{"formula": "TiMnTe4", "sg": "P-3m1", "case": "Sn substitutional on Ti, 1 in 4", "xc": "DFT-LDA", "density of states within about 0.4 eV of the Fermi level [states/eV per atom]": 0.720, "spin polarisation near the Fermi level [%]": -24.21, "largest spin moment on one atom [μB]": 2.998}
{"formula": "BaMg6Ag4", "sg": "P-6m2", "case": "Ca substituting for Mg (11-fold site), 1 in 18", "xc": "HSE", "density of states within about 0.4 eV of the Fermi level [states/eV per atom]": 0.473}
{"formula": "Nb2VCr", "sg": "Cmmm", "xc": "SOGGA11", "density of states within about 0.4 eV of the Fermi level [states/eV per atom]": 1.365}
{"formula": "Ni6CuAl5", "sg": "Immm", "case": "Fe substitutional on Ni (next to 6 Al, 2 Cu and 6 Ni), 8.33% Fe", "xc": "vdW-DF-cx", "density of states within about 0.4 eV of the Fermi level [states/eV per atom]": 0.546, "spin polarisation near the Fermi level [%]": -1.56, "net spin moment of the cell [μB]": 0.723, "largest spin moment on one atom [μB]": 0.577}
{"formula": "Sc5Ga3", "sg": "C2/m", "case": "Hf substituting for Sc (site 3 of 4), 1 in 20", "xc": "BLYP", "density of states within about 0.4 eV of the Fermi level [states/eV per atom]": 0.959}
{"formula": "Au12Cu3Zn", "sg": "P4/mmm", "case": "In substitutional on Au (site 3 of 5), 8.33% In", "xc": "r²SCAN", "density of states within about 0.4 eV of the Fermi level [states/eV per atom]": 0.289}
{"formula": "Fe3B4", "sg": "Immm", "case": "C substitutional on B (9-fold site), 1 in 20", "xc": "r2SCAN+rVV10", "density of states within about 0.4 eV of the Fermi level [states/eV per atom]": 0.443, "spin polarisation near the Fermi level [%]": -31.75, "net spin moment of the cell [μB]": 26.33, "largest spin moment on one atom [μB]": 2.129}
{"formula": "Mo2RuNi", "sg": "P4/mmm", "case": "Cu substitutional on Ni, 1 in 8", "xc": "r²SCAN", "density of states within about 0.4 eV of the Fermi level [states/eV per atom]": 0.639}
{"formula": "Ca2Cu7Al3", "sg": "P2/m", "case": "neutral Ca vacancy, 24-atom cell", "xc": "r2SCAN-L", "density of states within about 0.4 eV of the Fermi level [states/eV per atom]": 0.436}
{"formula": "UCrC2", "sg": "Pnma", "case": "B substituting for C (6-fold site), 1 in 16", "xc": "HSE", "density of states within about 0.4 eV of the Fermi level [states/eV per atom]": 0.489}
{"formula": "alpha-MoB2", "xc": "r²SCAN", "density of states within about 0.4 eV of the Fermi level [states/eV per atom]": 0.482}
{"formula": "Zr5Ge3", "sg": "P63/mcm", "xc": "r²SCAN", "density of states within about 0.4 eV of the Fermi level [states/eV per atom]": 0.495}
{"formula": "Cs2MgPbP2", "sg": "P-4m2", "xc": "r²SCAN", "density of states within about 0.4 eV of the Fermi level [states/eV per atom]": 0.188}
{"formula": "ZrMoS4", "sg": "P-3m1", "case": "neutral S vacancy (site 3 of 4), 48-atom cell", "xc": "r2SCAN+rVV10", "density of states within about 0.4 eV of the Fermi level [states/eV per atom]": 0.304}
{"formula": "VRh3", "sg": "P63/mmc", "case": "neutral N interstitial, 24-atom cell", "xc": "MVS", "density of states within about 0.4 eV of the Fermi level [states/eV per atom]": 0.783}
{"formula": "Y2CoNi3Ga4", "sg": "P-4m2", "xc": "DFT-LDA", "density of states within about 0.4 eV of the Fermi level [states/eV per atom]": 0.710}
{"formula": "rock salt InAs", "sg": "Fm-3m", "case": "Ge substitutional on As, 1 in 16", "xc": "r2SCAN+D3(BJ)+SOC", "density of states within about 0.4 eV of the Fermi level [states/eV per atom]": 0.499}
{"formula": "Cu2GeTe3", "sg": "Fdd2", "case": "neutral Ge vacancy, 24-atom cell", "xc": "HSE03", "density of states within about 0.4 eV of the Fermi level [states/eV per atom]": 0.395}
{"formula": "Ti5Al11", "sg": "P4mm", "case": "neutral Al vacancy (site 5 of 7), 32-atom cell", "xc": "r²SCAN", "density of states within about 0.4 eV of the Fermi level [states/eV per atom]": 0.474}
{"formula": "Ti2MoAu", "sg": "P4/mmm", "case": "neutral antisite Ti on the Mo sublattice, 32-atom cell", "xc": "HISS", "density of states within about 0.4 eV of the Fermi level [states/eV per atom]": 0.607}
{"formula": "AgInSe2", "sg": "R-3m", "case": "Cu substituting for Ag, 1 in 7", "xc": "r²SCAN", "density of states within about 0.4 eV of the Fermi level [states/eV per atom]": 0.307}
{"formula": "V4InAlC2", "sg": "P-6m2", "case": "neutral Al-on-V antisite (site 2 of 2), 32-atom cell", "xc": "DFT-LDA", "density of states within about 0.4 eV of the Fermi level [states/eV per atom]": 0.575}
{"formula": "Pd2ZrSi2", "sg": "I4/mmm", "xc": "HSE", "density of states within about 0.4 eV of the Fermi level [states/eV per atom]": 0.379, "shear modulus (Hill average) [GPa]": 62.83, "Young's modulus (Hill average) [GPa]": 168.3, "Poisson's ratio (Hill average)": 0.339, "longitudinal speed of sound in a polycrystal [km/s]": 5.823, "transverse speed of sound in a polycrystal [km/s]": 2.872}
{"formula": "Pd2CoCuO4", "sg": "P2/m", "xc": "AM05", "density of states within about 0.4 eV of the Fermi level [states/eV per atom]": 0.717}
{"formula": "Ti3Sn", "sg": "Pm-3m", "xc": "r2SCAN+rVV10", "density of states within about 0.4 eV of the Fermi level [states/eV per atom]": 1.331}
{"formula": "Hf3Zr3Co4Si6", "sg": "Amm2", "case": "Au substitutional on Co (site 2 of 2), 1 in 12", "xc": "GGA-PBEsol", "density of states within about 0.4 eV of the Fermi level [states/eV per atom]": 0.722}
{"formula": "Pt3Cu5", "sg": "R-3m", "case": "Ga substitutional on Pt, 1 in 12", "xc": "r²SCAN", "density of states within about 0.4 eV of the Fermi level [states/eV per atom]": 0.425}
{"formula": "SrAlGa5", "sg": "P4mm", "xc": "GGA-PBEsol", "density of states within about 0.4 eV of the Fermi level [states/eV per atom]": 0.305}
{"formula": "MgGa5", "sg": "C2/m", "case": "neutral B interstitial defect, 36-atom cell", "xc": "r2SCAN+rVV10", "density of states within about 0.4 eV of the Fermi level [states/eV per atom]": 0.338}
{"formula": "W2B", "sg": "I4/mcm", "case": "O substitutional on B, 12.5% O", "xc": "HSE", "density of states within about 0.4 eV of the Fermi level [states/eV per atom]": 0.477}
{"formula": "CaAu6Ga2", "sg": "P-31m", "case": "neutral Ca-on-Ga antisite, 27-atom cell", "xc": "mTASK", "density of states within about 0.4 eV of the Fermi level [states/eV per atom]": 0.302}
{"formula": "PdNi2Si2", "sg": "P4/mbm", "case": "neutral Si vacancy, 30-atom cell", "xc": "DFT-LDA", "density of states within about 0.4 eV of the Fermi level [states/eV per atom]": 0.310}